First-principles data

[r²SCAN+rVV10] (110)-oriented silicon in which every top surface atom carries one H atom, etch step (*Si)(*SiH)2SiH + H2O2(g) → (*Si)(*SiH)SiH(OH) + *SiH(OH) (H2O2 breaking the Si-Si chain bond), simulation box with 1.25 nm² in-plane area (remark: its k-points omit Γ, so the gap may be too wide): vacuum-aligned HOMO level of the starting slab = -5.31 eV, slab conduction band minimum (CBM) including surface states, relative to vacuum, before reaction = -3.23 eV, E_HOMO of the reacted slab (E_vac = 0, any gas product removed) = -5.28 eV, lowest unoccupied orbital energy ε_LUMO of the slab relative to E_vac (post-step, any volatile product removed) = -3.23 eV
[hybrid DFT (HSE06)] α-Al2O3, Mg-Mg pair (MgAl–MgAl), charge +1, spin 3/2, about C1 symmetry, nucleus: Mg with 6 O at 1.94 to 2.18 Å, part of the defect, 1.99 Å from the atom with the most spin (remark: the ground state is unsure; the isotropic part lacks core polarization): ²⁵Mg principal hyperfine coupling constant of smallest magnitude = 1.46 MHz, principal value of A(²⁵Mg) with the second-largest magnitude = 2.23 MHz, largest-magnitude principal value of the ²⁵Mg hyperfine tensor = 2.57 MHz
[rev-vdW-DF2] clean TiN(100) surface, ordered monolayer of the phosphonic acid C7H9O3P (R-PO(OH)2 → RPO3H* + ½ H2, R = benzyl) (remark: not checked against measurements; a small difference, which magnifies errors): differential reaction energy per molecule from 3.20 to 3.74 molecules/nm² (negative = favorable) = -4.0 eV, differential reaction energy per molecule from 3.74 to 4.48 molecules/nm² (negative = favorable) = -2.9 eV
[binary-encounter-Bethe (BEB) theory on G0W0 levels//ωB97X-D3(BJ)] gaseous GeCl3I, name: trichloroiodogermane (remark: this method missed its lab check): maximum total EI cross section = 18.1 Å²
[hybrid DFT (HSE06)] titanium substituting for silicon with added hydrogen close to the interface between Si4O5N2 and Si(001), at a depth of 3.1 Å in the Si from interface 1 (remark: one site in one model; not checked against measurements): E(0/-1) − EV, with EV of Si = 0.93 eV
[PBEsol + defect scattering theory] CoSi2 [Fm-3m, No. 225], one added atom of tin, on a Si site, having kicked out the Si atom (remark: not checked against measurements; less reliable, as a host atom has left its site): residual resistivity per atomic percent in the dilute limit = 17.3 μΩ cm per at.%
[RPBE] single Ta atom adsorbed on Rh(111) at a biaxial strain of −3% (remark: not checked against measurements): activation energy for adatom hopping along the easiest direction = 0.319 eV
[rev-vdW-DF2] Al(CH3)3* dissociation into Al(CH3)2* and CH3* on Al-precovered Ru(10-15) (5.9 Al/nm²), slab area 1.35 × 10⁻¹⁴ cm² per cell (remark: this method missed its lab check on clean surfaces' barriers; an adsorbed state may be short-lived; it may split as it lands; no saddle, as the path falls straight to the products; further bonds break past the saddle): Ea along the proposed path (from the adsorbed reactant) = 0.12 eV
[DLPNO-CCSD(T)/CBS//B3LYP-D4 plus ωB97M-V/SMD solvation with no outer waters and a literature proton hydration energy] the aqueous equilibrium [Au(C2H3O2)(H2O)] ⇌ [Au(C2H3O2)(OH)]⁻ + H⁺, ligand, in any protonation state: acetate (remark: the same calculation in ωB97M-V/SMD missed its lab check; the method's mean absolute error on like measurements is 4.4 log units): ionisation constant pKa at 25 °C = 5.2
[r²SCAN+rVV10//rev-vdW-DF2] elementary step SiH3CH3* → CH3* + SiH3* on the Si-terminated C54-TiSi2(111) slab bearing 4.4 CH3CH(CH3)O species per nm², slab area 1.36 × 10⁻¹⁴ cm² per cell (remark: the same calculation in rev-vdW-DF2 missed its lab check on clean surfaces' barriers; the layer has a lower arrangement that the search missed; the surface itself rearranges; counts from the reactant's rearranged layer; the top may be too high, as its layer is in a higher form than the reactant's; the search may have missed a lower arrangement of the layer; it binds differently on the clean surface): change in apparent activation energy relative to the clean surface, both measured from the gas phase = 1.46 eV
[BEEF-vdW on rev-vdW-DF2 geometries] pristine (111) facet of Ni, ordered monolayer of C6H6O (R-OH → RO* + ½ H2, R = phenyl), areal density 4.81 nm⁻², 2-molecule supercell (remark: not checked against measurements): energy change per molecule on reaction of the gas with the uncoated surface (negative if energy is released) = -0.37 eV, work function of the bare surface = 5.28 eV
[hybrid DFT (HSE06)] amorphous indium zinc oxide (In:Zn = 2:1 in atomic ratio) with interstitial hydrogen, 168-atom supercell, sample 3, EF at the CBM, referenced to ½H2 (remark: a learned potential made the glass; the activation energy is too high, to judge by measurements): E_form,min + E_mig (long-range), charge +1 = -0.26 eV
[LAK with a full core hole on r²SCAN geometries] a-InZnO (In:Zn = 5:1), O atom (neighbours In at 2.08 Å (which has 6 O), In at 2.17 Å (6 O), In at 2.28 Å (5 O), In at 2.29 Å (6 O)), quenched structure 7, no defects, broadening of 1 eV, energy axis shifted so the ZnO peak matches experiment (remark: not checked against measurements; a learned potential made the glass): peak absorption cross section at the oxygen K edge (1st peak out of 2) = 1.22 Mb, σ_peak (O K-edge, 2nd of 2 peaks) = 0.82 Mb
[r²SCAN+rVV10] 4-atom Fe cluster on α-cristobalite SiO2(101) at 4.9 F nm⁻², lowest-energy structure found, unreacted with the surface (remark: this method missed its lab check; rests on an intact structure that is metastable against reacting with the surface): energy released per atom when isolated adatoms aggregate into the cluster (positive if exothermic) = 1.93 eV, adatom detachment energy (one atom, final state an isolated adatom) = 3.07 eV, E_form per atom (vs. bulk metal) = 2.76 eV, average binding energy per atom of the supported cluster, free-atom reference (positive = bound) = 2.13 eV, energy required to break up into separate 2- and 2-atom clusters on the surface = 3.26 eV
[PBE0-D3(BJ)/SMD//B3LYP-D4] aqueous oxidation of the Ge-Si bond of Ge(OH)2-Si on an edge of a ten-atom cage cut from silicon and capped with H, as on a (100) face, with Si elsewhere (a cluster model of SiGe) by peracetic acid, pathway other than the lowest located, oxidation via two or more elementary steps, 3 additional waters treated explicitly, 1 molar etchant (remark: this method missed its lab check; ωB97M-V's barriers for Ge and SiGe are far above those from measured etch rates): activation free energy at 25 °C (largest rise from the reactants or any earlier minimum) = 83.7 kJ/mol
[PBE0-D3(BJ)//ωB97X-D3(BJ)] gas-phase reaction CuCl + GeH3 → Cu + GeH3Cl (remark: the same calculation in ωB97M-V missed its lab check on transition metals' reaction enthalpies): enthalpy change of the reaction at 298 K = -52.4 kJ/mol